Crystal, Space group, Theory, Shear modulus (Hill average) [GPa], Young's modulus (Hill average) [GPa], Poisson's ratio (Hill average), Longitudinal speed of sound in a polycrystal [km/s], Transverse speed of sound in a polycrystal [km/s]
ordered Hf0.5Ti0.5S2, #11, DFT-PBEsol, 40.35, 104.2, 0.291, 5.030, 2.729